Simulation summary

crystal  symmetry  case  method  remark  result
monoclinic InVO4  C2/m  Mn substituting for In (site 2 of 2), 1 in 4  HSE06 hybrid DFT  doubtful  calculated largest energy gap near the Fermi level 2.515 eV
Sn2Ge2STe3  R3m  Sb substituting for Sn (3-fold site), 1 in 8  GGA-PBEsol  -  calculated largest energy gap near the Fermi level 0.207 eV; calculated occupied-unoccupied gap 0.000 eV